CaPbCl2I2 in P-1, triclinic by r²SCAN+rVV10 => transverse speed of sound in a polycrystal 1.064 km/s, elastic Debye temperature 108.1 K
Ag2Ga2Te3S in C2, monoclinic by PET-OMAD-S+D3(BJ) (machine-learned potential) => transverse speed of sound in a polycrystal 1.586 km/s, elastic Debye temperature 178.6 K